First-principles data

Q: What does rev-vdW-DF2 give for the band of the Si-O stretch of OH bonded to Si (mixed with the bend of OH bonded to Si; motion of the slab's own bonds; the higher in wavenumber of 2 such; one mode per cell) at the reacting site before the step O-H* + SiMe2(NMe2)2 → O-SiMe(NMe2)2* + CH4 on OH-terminated amorphous SiO2 (4.1 OH nm⁻²) (1.5 nm² supercell) (remark: such values missed their lab check in r2SCAN+rVV10; one small patch, and a learned potential made the glass)?
A: The harmonic vibrational frequency is 1039 1/cm.

Task: estimate the r2SCAN+rVV10 result for the band of the O-H stretch of hydrogen-bonded OH bonded to two Hf (the higher in wavenumber of 2 such; one mode per cell) at the reacting site after the step O-H* + O-HfCl3* → (O)2HfCl2* + HCl (earlier: HfCl4 binds at O-H and loses Cl as HCl; one surface proton had also moved) on OH-terminated monoclinic HfO2(001) (7.6 bridging OH nm⁻²) (1.1 nm² supercell) (remark: such values missed their lab check in r2SCAN+rVV10; the product may have lower forms).
Answer: harmonic vibrational frequency 3356 1/cm and harmonic frequency with H replaced by D 2444 1/cm

Task: estimate the DFT (PBEsol) result for the band of the symmetric Si-O stretch of O bonded to C and Si (mixed with the skeletal bend at CH bonded to two C; the lower in wavenumber of 2 such; one mode per cell) at the reacting site after the step Si-H* + SiPh(OMe)3 → Si-SiPh(OMe)2* + MeOH on Si(100)-(2×1), with one H on each dimer atom (1.2 nm² cell) (remark: the product may have lower forms).
Answer: harmonic vibrational frequency 672 1/cm

Q: What does DFT (PBEsol) give for the band of the rock of CH2 bonded to C and Ru (mixed with the rock of CH3 bonded to C; the lower in wavenumber of 2 such; one mode per cell) at the reacting site after the step Ru(dmbd)(CO)3 → Ru(dmbd)(CO)2* + CO* (dmbd = 2,3-dimethylbutadiene) on bare Mo(110) (1.1 nm² cell) (remark: such values missed their lab check in r2SCAN+rVV10; the product may have lower forms)?
A: The harmonic vibrational frequency is 951 1/cm.